First-principles data

* a-InGaZnO4, Ga atom (bonded to 4 O at 1.82 to 1.92 Å), quenched structure 5, no defects: r²SCAN with semicore states (remark: such values missed their lab check; a learned potential made the glass) ⁷¹Ga quadrupolar coupling constant C_Q -21.3 MHz